Calculations on wurtzite BeTe in P63mc with Hartree-Fock (remark: doubtful: it includes the strain energy of another functional's geometry) yield a relative energy vs. the sphalerite-type polymorph of 23.23 meV atom⁻¹.
Calculations on wurtzite GaAs in P63mc with RPA@r2SCAN yield a relative energy vs. the sphalerite-type polymorph of 9.04 meV atom⁻¹.
With SCAN, we obtain for rhombohedral magnesium selenide in R3m a relative energy vs. the sphalerite-type polymorph of -3.85 meV atom⁻¹.
Calculations on orthorhombic ordered Si0.5Ge0.5 in Pmma with LAK yield a relative energy vs. the sphalerite-type polymorph of -13.99 meV atom⁻¹.
Calculations on wurtzite aluminum arsenide with HSE06 (remark: doubtful: it includes the strain energy of another functional's geometry) yield a relative energy vs. the sphalerite-type polymorph of 5.59 meV atom⁻¹.
Calculations on 2H-gallium antimonide with MS2 (remark: doubtful: it includes the strain energy of another functional's geometry) yield a relative energy vs. the sphalerite-type polymorph of 11.73 meV atom⁻¹.
With SevenNet-0 (machine-learned potential), we obtain for wurtzite magnesium telluride in P6_3mc a relative energy vs. the sphalerite-type polymorph of 2.14 meV atom⁻¹.
Calculations on wurtzite mercury sulfide with r2SCAN+D3(BJ) yield a relative energy vs. the sphalerite-type polymorph of 1.95 meV atom⁻¹.
Calculations on CdO in R3m with PET-OMAD-S (machine-learned potential) yield a relative energy vs. the sphalerite-type polymorph of -7.40 meV atom⁻¹.
With Tersoff (force field), we obtain for BeO in P42/mnm a relative energy vs. the sphalerite-type polymorph of 162.8 meV atom⁻¹.